DFT results

compound & symmetry & measured & functional & result \\
\hline
Al1 Bi1 Cd1 Te1 & R3m & - & r²SCAN+rVV10 & ρ 5.98 g/cm^3; energy above the convex hull of competing phases 12 meV atom⁻¹; cohesive energy of the solid 2.78 eV per atom \\
Al1 O3 W1 & R3c & - & r²SCAN+U & ρ 8.32 g/cm^3; energy above the convex hull of competing phases 250 meV atom⁻¹ \\
tetragonal platinum(II) oxide & - & density 14.1 g/cm³ (tetragonal, 298 K) & r2SCAN & ρ 13.61 g/cm^3; energy above the convex hull of competing phases 106 meV atom⁻¹; cohesive energy of the solid 4.66 eV per atom; density of states at the Fermi energy 0.12 per eV per atom \\
3R-copper indium oxide & - & - & r²SCAN+rVV10 & ρ 6.45 g/cm^3; energy above the convex hull of competing phases 35 meV atom⁻¹; cohesive energy of the solid 4.48 eV per atom \\
Nb1 Re1 Ti2 & Fm-3m & - & r2SCAN & ρ 9.67 g/cm^3; energy above the convex hull of competing phases 129 meV atom⁻¹; cohesive energy of the solid 5.97 eV per atom; density of states at the Fermi energy 1.36 per eV per atom \\
Hf1 In1 N1 Sc1 & P-3m1 & - & PBEsol & ρ 8.82 g/cm^3; density of states at the Fermi energy 0.54 per eV per atom \\
Ca1 Hf1 O7 Si2 & C2 & - & r2SCAN & ρ 4.74 g/cm^3; energy above the convex hull of competing phases 1 meV atom⁻¹; cohesive energy of the solid 6.80 eV per atom \\
Ag1 K1 Se2 & Imma & - & r²SCAN+rVV10 & ρ 4.98 g/cm^3; cohesive energy of the solid 2.85 eV per atom; density of states at the Fermi energy 0.451 per eV per atom \\